{"compound": "amorphous form of InGaZnO4", "system": "O atom (neighbours Zn at 2.10 Å (which has 4 O), In at 2.11 Å (4 O), In at 2.28 Å (5 O), In at 2.42 Å (5 O); 2.45 Å from the defect) at an O vacancy (charge 0; the missing O was bonded to 3 In; nearest metals In at 1.7 Å, In at 1.8 Å, In at 2.1 Å, Zn at 3.1 Å and In at 3.2 Å)", "method": "r2SCAN ΔSCF", "remark": "not checked against measurements; a learned potential made the glass", "core-level O 1s binding-energy shift (relative to its element's mean in the defect-free film) [eV]": -0.82}